First-principles data

LAK on r2SCAN geometries predicts that an O atom (bonded to 2 In and 1 Zn; 3.54 Å from the defect) at interstitial H (charge -1; as a hydroxyl; nearest metals Ga at 2.6 Å, Ga at 2.7 Å, Zn at 2.8 Å, In at 2.9 Å and In at 3.0 Å) in amorphous InGaZnO4 of low density (5.53 g/cm³) (remark: such values missed their lab check; a learned potential made the glass; metals trap two of the electrons, and in HSE06 such forms are almost never as stable as charge +1; includes a lasting rearrangement of the glass) has a quadrupole coupling C_Q of ¹⁷O of 3.48 MHz.